{"compound": "Ag2BiMnS4", "space_group": "Pmn2_1, No. 31", "method": "r2SCAN meta-GGA", "mean atomic volume [Å3/atom]": 24.3}
{"compound": "AgBr6Ce", "space_group": "P-1, No. 2", "method": "r2SCAN+rVV10", "mean atomic volume [Å3/atom]": 32.6}